We ran r2SCAN+rVV10 on rhombohedral Ga₂TlCsCl₈ (R-3) and found that its energy spacing of the two uppermost valence bands is 0.44 eV. We ran DFT (r2SCAN) on tetragonal V₂ThCaO₈ (I-4m2) and found that its energy spacing of the two uppermost valence bands is 0.02 eV.